DFT results

formula & space group & system & method & formation enthalpy [eV] \\
\hline
tetragonal Ti$_{3}$RhZn$_{2}$ & P4mm, No. 99 & neutral C interstitial, 24-atom cell, from the pure elements & GGA-PBEsol & -0.12 \\